* disilicon dinitride oxide (Si2ON2) in Cmc21, #36, electron self-trapping: r²SCAN trapping energy 0.17 eV, level below conduction band 3.23 eV, distortion energy 3.06 eV